## SiO2 (Pna21)
PBE+D3(BJ) results
remark: doubtful
hole mass (harmonic mean over directions): 2.323 m_e

## Ga<sub>3</sub>AlPAs<sub>3</sub> (Amm2, orthorhombic), under uniaxial strain of -0.8% in the [010] direction
HSE06@PBE results
calculated smallest direct gap: 1.436 eV

## InAlO3 (P63/mmc), -1% biaxial strain in the (10-10) plane
PBE results
volume: 11.1 Å³ per atom

## CoNiGe<sub>4</sub> (P4/nmm, tetragonal), in the unit cell of CoNiSi<sub>4</sub>
r2SCAN results
density of states within about 0.4 eV of the Fermi level: 0.229 states/eV per atom